First-principles data

1. C3SiTi2W2 (No. 164), +2.4% shear strain between [11-20] and [1-100]: r²SCAN density of electronic states g(E) within roughly 0.4 eV on either side of the Fermi level 0.381 states/eV per atom, energy difference ΔE with respect to the unstrained lattice 2.549 meV/atom, shear stress 3.078 GPa
2. Au4Ni3 (No. 8), no spin: GGA-PBEsol density of electronic states g(E) within roughly 0.4 eV on either side of the Fermi level 1.352 states/eV per atom, ΔE relative to the ferromagnetic (FM) start 7.90 meV per Ni atom